r²SCAN+rVV10 run on monoclinic Cs2 Ir7 Ru1 Te16 (Pm, No. 6) finished: bulk modulus = 77 GPa
r²SCAN run on rhombohedral C4 Hf3 W1 (R-3m, No. 166) finished: bulk modulus = 282 GPa